r²SCAN+rVV10 gives Cu2ClF (space group P4/mmm) a calculated minimum direct energy gap of 1.431 eV.